Simulation summary

Within r2SCAN meta-GGA, Ca2Y4Zn3 [I4/mmm] is found to have a mean atomic volume of 28.0 Å³ per atom. half-Heusler MgNiBi [No. 216] was studied in r2SCAN+rVV10, where its mean atomic volume equals 19.6 Å³ per atom.